Calculations on a free-standing 1.23 nm thick (111) film of CoSi2 (space group Fm-3m) (12 atomic layers, both faces Si-terminated and cut 0.77 Å above the next Co layer, with 8.2 Cl atoms/nm² adsorbed in an ordered layer on the top face) with PBEsol on rescaled r2SCAN geometries (remark: not checked against measurements) yield an adsorption energy per Cl atom (against ½ Cl2, negative if bound, without zero-point energy) of -1.82 eV.